r²SCAN gives an O atom (bonded to 1 In, 1 Ga and 2 Zn; 2.67 Å from the defect) at an O vacancy (charge +2; the missing O was bonded to 2 In and 2 Ga; nearest metals Ga at 2.2 Å, In at 2.3 Å, Ga at 2.3 Å, In at 2.7 Å and Zn at 3.0 Å) in a-InGaZnO₄ (remark: not checked against measurements; a learned potential made the glass; includes a lasting rearrangement of the glass; without the cell's charged background, about 0.2 eV higher per unit of positive charge; with the core hole its sign may differ) an O 1s binding energy shift in the initial-state approximation, relative to the O mean in the pristine film of 0.22 eV and an initial-state oxygen 1s core-electron binding energy minus that of the same atom without the defect of 0.40 eV.
r²SCAN gives an O atom (bonded to 2 In, 1 Ga and 1 Zn; 3.06 Å from the defect) at interstitial H (charge -1; as H on metal; nearest metals Zn at 1.5 Å, Ga at 2.1 Å, In at 2.6 Å, In at 3.2 Å and Ga at 3.5 Å) in amorphous 2:1:1 indium-gallium-zinc oxide (remark: not checked against measurements; a learned potential made the glass; usually not the lowest form at this charge; without the cell's charged background, about 0.2 eV higher per unit of positive charge; with the core hole its sign may differ) an O 1s binding energy shift in the initial-state approximation, relative to the O mean in the pristine film of 0.02 eV and an initial-state oxygen 1s core-electron binding energy minus that of the same atom without the defect of 0.13 eV.
r²SCAN gives an O atom (bonded to 2 In and 2 Ga; 2.51 Å from the defect) at an O vacancy holding two H (charge 0; as two H on metals; the missing O was bonded to 1 In and 2 Ga; nearest metals Ga at 2.1 Å, Ga at 2.4 Å, In at 2.5 Å, Ga at 2.9 Å and Ga at 3.3 Å) in amorphous 1:4:1 indium-gallium-zinc oxide (remark: not checked against measurements; a learned potential made the glass; with the core hole its sign may differ) an O 1s binding energy shift in the initial-state approximation, relative to the O mean in the pristine film of -0.08 eV and an initial-state oxygen 1s core-electron binding energy minus that of the same atom without the defect of 0.17 eV.
r²SCAN gives an O atom (bonded to 2 In and 1 Ga; to 1 In, 1 Ga and 1 Zn without the defect; 3.36 Å from the defect) at interstitial H (charge +1; as a hydroxyl; nearest metals Zn at 2.5 Å, In at 2.6 Å, Ga at 2.6 Å, In at 3.3 Å and Ga at 3.4 Å) in amorphous 4:2:3 indium-gallium-zinc oxide (remark: not checked against measurements; a learned potential made the glass; includes a lasting rearrangement of the glass; without the cell's charged background, about 0.2 eV higher per unit of positive charge; with the core hole its sign may differ) an O 1s binding energy shift in the initial-state approximation, relative to the O mean in the pristine film of 0.04 eV and an initial-state oxygen 1s core-electron binding energy minus that of the same atom without the defect of -0.21 eV.
r²SCAN predicts that an O atom (bonded to 2 In and 2 Zn; 3.19 Å from the defect) at an O vacancy holding two H (charge 0; as two H on metals; the missing O was bonded to 2 In, 1 Ga and 1 Zn; nearest metals In at 1.8 Å, Ga at 2.1 Å, Zn at 2.4 Å, In at 2.4 Å and In at 3.4 Å) in amorphous 2:3:1 indium-gallium-zinc oxide (remark: not checked against measurements; a learned potential made the glass; with the core hole its sign may differ) has an O 1s binding energy shift in the initial-state approximation, relative to the O mean in the pristine film of 0.48 eV and an initial-state oxygen 1s core-electron binding energy minus that of the same atom without the defect of 0.15 eV.
r²SCAN predicts that an O atom (bonded to 1 In and 3 Zn; to 2 In and 2 Zn without the defect; 2.42 Å from the defect) at an O vacancy (charge 0; the missing O was bonded to 1 In and 3 Zn; nearest metals In at 1.7 Å, Zn at 1.8 Å, Zn at 1.9 Å, Zn at 2.3 Å and Zn at 3.4 Å) in amorphous indium-zinc oxide (1:3 In:Zn) (remark: not checked against measurements; a learned potential made the glass; with the core hole its sign may differ) has an O 1s binding energy shift in the initial-state approximation, relative to the O mean in the pristine film of 0.27 eV and an initial-state oxygen 1s core-electron binding energy minus that of the same atom without the defect of 0.04 eV.
r²SCAN gives an O atom (bonded to 2 In and 1 Zn; to 2 In, 1 Ga and 1 Zn without the defect; 2.18 Å from the defect) at an O vacancy holding one H (charge +1; as H on metal; the missing O was bonded to 2 In, 1 Ga and 1 Zn; nearest metals Ga at 1.9 Å, In at 2.4 Å, In at 2.5 Å, Zn at 2.6 Å and In at 3.4 Å) in amorphous 3:1:1 indium-gallium-zinc oxide (remark: not checked against measurements; a learned potential made the glass; without the cell's charged background, about 0.2 eV higher per unit of positive charge; with the core hole its sign may differ) an O 1s binding energy shift in the initial-state approximation, relative to the O mean in the pristine film of -0.56 eV and an initial-state oxygen 1s core-electron binding energy minus that of the same atom without the defect of -0.33 eV.
r²SCAN predicts that an O atom (bonded to 4 Ga; 3.82 Å from the defect) at an O vacancy (charge 0; the missing O was bonded to 2 Ga; nearest metals Ga at 1.3 Å, Ga at 1.6 Å, Ga at 3.0 Å, Ga at 3.5 Å and Ga at 3.7 Å) in a-Ga₂O₃ (remark: not checked against measurements; a learned potential made the glass; includes a lasting rearrangement of the glass; with the core hole its sign may differ) has an O 1s binding energy shift in the initial-state approximation, relative to the O mean in the pristine film of -0.63 eV and an initial-state oxygen 1s core-electron binding energy minus that of the same atom without the defect of -0.20 eV.
r²SCAN predicts that an O atom (bonded to 2 Ga and 2 Zn; 3.05 Å from the defect) at an O vacancy holding one H (charge -1; as H on metal; the missing O was bonded to 2 In and 1 Ga; nearest metals In at 2.0 Å, In at 2.3 Å, Ga at 2.4 Å, Ga at 3.0 Å and Zn at 3.5 Å) in amorphous 3:1:2 indium-gallium-zinc oxide (remark: not checked against measurements; a learned potential made the glass; metals trap two of the electrons, and in HSE06 such forms are almost never as stable as charge +1; without the cell's charged background, about 0.2 eV higher per unit of positive charge; with the core hole its sign may differ) has an O 1s binding energy shift in the initial-state approximation, relative to the O mean in the pristine film of 0.31 eV and an initial-state oxygen 1s core-electron binding energy minus that of the same atom without the defect of -0.10 eV.